Calculated properties

reaction Ru(chd)(CO)3* + O* → Ru(CO)3* + cyclo[CH(O)CH2CH2CHCHCH]* on Ru(10-15), chd: 1,3-cyclohexadiene by harmonic transition-state theory on rev-vdW-DF2 (remark: this method missed its lab check on barriers; the barrier may be far too high, as the path may not begin at the reactant's lowest pose; only an estimate, as no saddle converged) => log10 of the forward reaction rate per site in s⁻¹ at unit coverages and 200 °C -16.7, log10 of the forward reaction rate per site in s⁻¹ at unit coverages and 300 °C -11.2, log10 of the forward reaction rate per site in s⁻¹ at unit coverages and 400 °C -7.4
CF3C(O)CO* → CF3CO* + CO* on Ir(100) by harmonic transition-state theory on rev-vdW-DF2 (remark: this method missed its lab check on barriers) => log10(k1/s⁻¹), forward step, T = 200 °C 12.2, log10(k1/s⁻¹), forward step, T = 300 °C 12.4, log10(k1/s⁻¹), forward step, T = 400 °C 12.6, log10 of the reverse reaction rate per site in s⁻¹ at unit coverages and 300 °C -2.5